Calculated properties

r2SCAN+rVV10 gives Li3LuAt6 (space group P312) a volume per atom of 34.7 Å3/atom.
DFT (r2SCAN) gives orthorhombic Mg2 Mn1 Pd3 Te3 (space group Imm2, #44) a volume per atom of 21.3 Å3/atom.
DFT (r2SCAN) gives rhombohedral Ca7 O39 Si16 (space group R3, #146) a volume per atom of 15.6 Å3/atom.
hybrid DFT (HSE06) predicts that Zr3SnO8 (space group P-4m2) has a volume per atom of 14.1 Å3/atom.